Calculated properties

the gas-phase ligand exchange TaBr5 + SiH(CH3)3 → TaHBr4 + SiBr(CH3)3 by ωB97M-V//ωB97X-D3(BJ) (remark: not checked against measurements) → ΔrH(298 K) -4.7 kJ/mol, Gibbs free energy change for the reaction at 100 °C and 1 bar -9.9 kJ/mol, Gibbs free energy change for the reaction at 200 °C and 1 bar -11.5 kJ/mol, Gibbs free energy change for the reaction at 300 °C and 1 bar -13.2 kJ/mol, Gibbs free energy change for the reaction at 400 °C and 1 bar -14.8 kJ/mol
the gas-phase abstraction PtCl2(CO)2 + GeH3 → PtCl(CO)2 + GeH3Cl by PW6B95-D3(BJ)//ωB97X-D3(BJ) (remark: the same calculation in ωB97M-V missed its lab check on transition metals' reaction enthalpies; strong spin-orbit coupling is left out) → ΔrH(298 K) -90.0 kJ/mol
the gas-phase silylation Ta((CH3)3CN)(N(CH3)2)3 + SiHCl3 → Ta((CH3)3CN)(N(CH3)2)2(SiCl3) + HN(CH3)2 by PBE0-D3(BJ)//ωB97X-D3(BJ) (remark: not checked against measurements) → ΔrH(298 K) 32.0 kJ/mol
the gas-phase protolysis TiF2I2 + HF → TiF3I + HI by PBE0-D3(BJ)//ωB97X-D3(BJ) (remark: the same calculation in ωB97M-V missed its lab check on transition metals' reaction enthalpies) → ΔrH(298 K) -32.0 kJ/mol